Task: estimate the r2SCAN result for the (301) surface of CaNi4As2 [P4_2/mnm] (non-spin-polarized).
Answer: surface energy γ 1.33 J/m²

Task: estimate the r2SCAN result for the (10-10) surface of NiAs-type titanium monoantimonide [P6_3/mmc].
Answer: surface energy γ 1.11 J/m²

Task: estimate the r2SCAN result for the (100) surface of MnFeB [C2/m].
Answer: surface energy γ 2.31 J/m²

Task: estimate the r2SCAN result for the (11-23) surface of Mn6Co6Ga3Ge [R-3m].
Answer: surface energy γ 1.97 J/m²

Q: What does r2SCAN+rVV10 give for the (211) surface of RaF2 [Fm-3m]?
A: The surface energy γ is 0.60 J/m².

Q: What does r2SCAN+U give for the (10-12) surface of Mg2VO3 [P-3m1]?
A: The surface energy γ is 1.19 J/m².

Q: What does r2SCAN give for the (100) surface of NaAgF4 [I4/mcm]?
A: The surface energy γ is 0.30 J/m².

Task: estimate the r2SCAN result for the (010) surface of BaGaSi5O2N7 [P1] (remark: may be polar).
Answer: surface energy γ 1.84 J/m²

Q: What does r2SCAN give for the (101) surface of SrCa3Hf4O12 [Pm]?
A: The surface energy γ is 1.38 J/m².

Task: estimate the r2SCAN result for the (010) surface of Sc4Te3Se [Cmmm].
Answer: surface energy γ 0.39 J/m²

Task: estimate the r2SCAN result for the (001) surface of Sc4TiN5 [I4/mmm].
Answer: surface energy γ 1.34 J/m²

Task: estimate the r2SCAN result for the (010) surface of Sr3CdS4 [Pmmm].
Answer: surface energy γ 0.41 J/m²

Q: What does r2SCAN give for the (30-31) surface of D019 Ti3In?
A: The surface energy γ is 1.86 J/m².

Q: What does r2SCAN give for the (311) surface of Mn2Fe3 [C2/c]?
A: The surface energy γ is 1.81 J/m².

Q: What does r2SCAN give for the (10-10) surface of 19H-SiC [P3m1] (remark: may be polar)?
A: The surface energy γ is 3.47 J/m².
Measurements on SiC (hexagonal, P63mc) find a mean surface energy of 3 J/m².

Task: estimate the r2SCAN+U result for the (111) surface of Sr2CrSbO6 [C2/m].
Answer: surface energy γ 1.49 J/m²

Q: What does r2SCAN give for the (021) surface of La2Rh2Sn [C2/c]?
A: The surface energy γ is 0.99 J/m².

Q: What does r2SCAN+rVV10 give for the (012) surface of ZnAlSbTe [Pmm2] (remark: may be polar)?
A: The surface energy γ is 0.68 J/m².

Q: What does r2SCAN give for the (211) surface of LiZnN (lithium zinc nitride) [F-43m]?
A: The surface energy γ is 1.41 J/m².

Task: estimate the r2SCAN result for the (023) surface of Fe5Ga3Ge2 [Cmcm].
Answer: surface energy γ 1.45 J/m²

Task: estimate the r2SCAN result for the (100) surface of MnNi6Al [Fm-3m].
Answer: surface energy γ 2.44 J/m²

Q: What does r2SCAN+rVV10 give for the (11-2) surface of Tl3S2 [Pm]?
A: The surface energy γ is 0.36 J/m².

Q: What does r2SCAN give for the (111) surface of Fe2CoAl [F-43m]?
A: The surface energy γ is 2.44 J/m².

Q: What does r2SCAN give for the (110) surface of Y3Ni [Pnma]?
A: The surface energy γ is 1.17 J/m².

Task: estimate the r2SCAN+rVV10 result for the (101) surface of stibnite Sb2S3 [Pnma].
Answer: surface energy γ 0.29 J/m²

Q: What does r2SCAN give for the (100) surface of GaTiTaO6 [P4_2nm]?
A: The surface energy γ is 1.12 J/m².

Task: estimate the r2SCAN result for the (101) surface of TmNiGa [Pnma] (non-spin-polarized).
Answer: surface energy γ 1.28 J/m²

Task: estimate the r2SCAN result for the (10-2) surface of Ca2BiMnO6 [P-1] (remark: perhaps lowered by a distortion).
Answer: surface energy γ 0.76 J/m²

Q: What does r2SCAN give for the (210) surface of Zn2Ge2AsP3 [C2]?
A: The surface energy γ is 0.88 J/m².

Q: What does r2SCAN+rVV10 give for the (100) surface of Hg4TeS3 [Pmn2_1]?
A: The surface energy γ is 0.25 J/m².

Q: What does PBEsol give for the (221) surface of Ti3Zn2N [P4132]?
A: The surface energy γ is 2.17 J/m².

Q: What does r2SCAN give for the (001) surface of Th4Pd15Cd [P4/mmm]?
A: The surface energy γ is 1.29 J/m².